{"formula": "substrate-free ultrathin film of anatase-type TiO2 (parent space group I41/amd, (101) orientation, 4 cation layers)", "case": "2×1 cell, with 1 × (3 O replaced by 2 N) on each face per 39 Å² cell", "xc": "PBEsol on r2SCAN+rVV10 geometries", "remark": "not checked against measurements; these methods wrongly put other TiO2 phases below rutile", "energy referenced to the bulk rutile-type (P42/mnm) phase and free NH3 and H2O molecules at 0 K [meV per cation]": 690.1, "bulk energy of the corresponding polymorph with respect to rutile (P42/mnm) [meV per cation]": -63.4}